Within r²SCAN, the GaN(000-1)–YPd3 interface is found to have an interface energy of 1.15 J/m².

Within r2SCAN+rVV10, orthorhombic perovskite NaMgF3(001)/C-type Ho2O3(110) is found to have a work of separation of 1.04 J/m², a shortest distance across of 2.07 Å and an interface dipole of 1.18 eV.

Within r2SCAN+rVV10, Ru(0001) deposited on baddeleyite-type HfO2(−111) is found to have a spacing of 1.89 Å.

Within r2SCAN+rVV10, tetragonal Ga2AsP(100) [zincblende (110)]/rhombohedral AgScO2(01-12) is found to have a work of separation of 0.88 J/m², a shortest distance across of 1.63 Å and an interface dipole of 1.20 eV.

Within r2SCAN+rVV10, cubic Ta3Al2C(100)/monoclinic LaNbO4(110) is found to have a shortest distance across of 1.84 Å and an interface dipole of 2.46 eV.

Within r2SCAN+rVV10, α-Pt2Si(100)/orthorhombic Zn2SnO4(001) [spinel (100)] is found to have a shortest distance across of 1.66 Å and an interface dipole of 0.98 eV.

Within r2SCAN+rVV10 with HSE06 band edges, a cubic La2Hf2O7(110)/tetragonal CdZnTe2(100) [zincblende (110)] heterostructure is found to have a valence offset (film less substrate) of -2.52 eV and a conduction offset (film less substrate) of 1.85 eV.

Within HSE06 with spin–orbit coupling, an InP/InAsP (68.75% P) heterostructure, strained to InP (110) is found to have an electron barrier from the first layer into the second of -0.109 eV, a hole barrier from the first layer into the second of -0.232 eV, a theoretical first layer's gap of 1.384 eV and a theoretical second layer's gap of 1.043 eV.